Interstitial Ir in wurtzite GaN in P63mc (charge 0, spin 1/2, about Cs symmetry, nucleus: Ga with 4 N at 1.91 to 2.06 Å and 1 Ir at 2.43 Å, 2.43 Å from the atom with the most spin, mean of 2 alike) was studied in PBEsol on HSE06 geometries (remark: the sign means little, as η is near 1), where its ⁶⁹Ga nuclear quadrupole coupling eQV_zz/h equals 26.9 MHz.